Computed values

## Mg2CdO3 (P-3m1)
DFT-LDA results
calculated energy band gap: 2.21 eV

## berndtite (stannic sulfide) (P-3m1), freestanding sheet, 2-layer-thick film
PBE0@PBE results
calculated energy band gap: 2.90 eV
observed: SnS2 (P-3m1): band gap = 2.27 eV (monolayer)